DFT results

Calculations on a (100)-oriented SrLa2Se4 surface [I-42d] with the study of adsorption in HSE06+D4 (starting from r²SCAN's structures) yield a S* adsorption energy ΔE_ads (hybrid DFT, HSE06+D4) of -0.29 eV.

With r²SCAN+rVV10, we obtain for Cu4HfTe4 [P-43m] a modulus of rigidity (G) of 26 GPa and a Young's modulus (Y) of 70 GPa.

Calculations on a (110)-oriented Li2BrCl surface [P4/mmm] with r2SCAN yield a VBM depth below vacuum of 7.17 eV.

Calculations on CuHg2AlS4 [I-4] (gap: HSE06, wavelength: 589, thickness: 500) with r²SCAN with independent particles and HSE06's gap yield a polarization-dependent absorption edge shift of 0.10 eV, an absorption coefficient at 589 nm of 6.76 per μm, a maximum theoretical power conversion efficiency (PCE) of a solar absorber layer 500 nm thick of 32.5 % and an IPA optical dielectric constant of 7.16.